- Fe3Co2PtNi6 (space group Pm, monoclinic): DFT-LDA net magnetic moment μ 1.2 μB/atom